Relaxed structures from a DFT study of Zn2SnO4 (P4122) with Mo on 3.12% of the Zn sites (7.7×10²⁰ cm⁻³); periodic array of neutral dopants, site beside 6 O, at the undoped r2SCAN lattice

They can include metastable forms, forms that only their symmetry keeps from distorting, and reference structures, such as a clean host or a free molecule. Many lattices were held, and may come from another functional.

A doped cell (1 Mo, 64 O, 16 Sn and 31 Zn atoms, net moment 3 μB), relaxed in r2SCAN on the undoped crystal's lattice:
112
Lattice="6.133 6.133 8.6148 6.133 -6.133 -8.6148 -6.133 6.133 -8.6148" pbc="T T T"
Zn 1.587 1.558 -13.977
O 1.565 -0.059 -12.869
O 2.931 -1.58 -10.849
Zn 1.379 0.001 -10.768
Sn 1.43 3.063 -10.767
O 0.058 1.562 -10.711
O 2.926 1.573 -10.688
Zn 4.576 -1.533 -9.711
Zn 4.572 4.55 -9.711
Zn -1.549 4.555 -9.698
O 1.564 0.056 -8.673
O 1.576 2.922 -8.696
O 4.57 0.051 -8.556
Zn 0 1.377 -8.615
Sn 3.067 1.428 -8.617
O -1.548 6.168 -8.561
O 4.558 -3.224 -8.525
O -1.576 2.922 -8.533
O 4.558 2.928 -8.537
Zn 1.549 4.555 -7.532
O 6.063 -4.57 -6.499
Zn 4.757 0.005 -6.461
O -0.058 1.562 -6.519
O 3.213 1.576 -6.547
O 6.08 1.565 -6.52
Sn -1.43 3.063 -6.462
Sn 4.707 3.067 -6.466
Zn -1.372 6.128 -6.454
Sn 4.662 -3.053 -6.417
O 3.191 -1.574 -6.376
O 6.064 -1.581 -6.409
O -2.924 4.56 -6.381
O -0.058 4.566 -6.399
O 3.21 4.567 -6.387
O 6.066 4.588 -6.417
Zn 4.711 6.123 -6.427
Zn 1.56 1.556 -5.406
Zn 7.692 1.557 -5.386
Zn 1.537 7.693 -5.366
O 4.546 -2.926 -4.367
O 4.57 -0.059 -4.368
O -1.572 3.206 -4.387
O 4.562 3.213 -4.395
O -1.563 6.076 -4.361
O 4.571 6.085 -4.357
Sn 3.061 -1.422 -4.3
Zn 6.135 -1.375 -4.304
Sn 9.198 -1.431 -4.307
O 7.696 -0.057 -4.254
O 1.562 -0.048 -4.258
Sn -3.065 4.702 -4.307
Sn 3.072 4.711 -4.315
Zn -0.002 4.758 -4.311
Zn 6.137 4.755 -4.309
O 7.705 -2.927 -4.228
O 1.587 3.207 -4.248
O 7.71 3.207 -4.229
O 1.563 6.074 -4.247
Zn 4.596 1.56 -3.249
Zn -1.559 7.69 -3.229
Zn 4.573 7.689 -3.209
O 2.923 -1.566 -2.228
O 6.191 -1.567 -2.215
O 9.057 -1.573 -2.234
Zn 1.422 -0.01 -2.188
Zn 7.505 -0.005 -2.161
Sn 1.471 3.08 -2.198
Sn 7.562 3.068 -2.159
O 0.069 4.552 -2.206
O 2.942 4.559 -2.239
O 6.194 4.571 -2.214
Zn 1.376 6.138 -2.154
O 0.07 1.563 -2.116
O 2.934 1.568 -2.079
O 6.191 1.563 -2.094
O 9.061 1.576 -2.058
O 0.053 7.698 -2.095
O 2.92 7.709 -2.068
Sn 1.426 9.2 -2.149
Zn 4.591 4.587 -1.077
O 7.681 0.035 -0.054
O 1.575 2.909 -0.09
O 7.7 2.934 -0.079
O 1.563 6.184 -0.059
O 1.575 9.061 -0.078
O 1.573 0.071 -0.044
O 10.693 0.071 0.044
Sn 3.126 1.424 -0.015
Zn 6.133 1.372 0
Sn 9.14 1.424 0.015
Mo 0 1.453 0
Zn 0 7.51 0
Sn 3.066 7.561 0.003
O 4.566 2.934 0.079
O 4.569 6.189 0.058
Zn 1.557 4.6 1.096
Zn 7.675 4.587 1.077
Zn 1.561 10.683 1.096
O 3.205 1.576 2.058
O 6.075 1.563 2.094
O 9.332 1.568 2.079
O 3.207 7.706 2.074
Sn 4.704 3.068 2.159
O 3.202 4.553 2.234
O 6.072 4.571 2.214
Zn 4.754 6.134 2.154
O 4.556 3.207 4.229
Zn 6.129 4.755 4.309
O 4.568 6.074 4.255
O 7.704 3.213 4.395
Zn 4.546 7.691 5.363
O 6.2 4.588 6.417
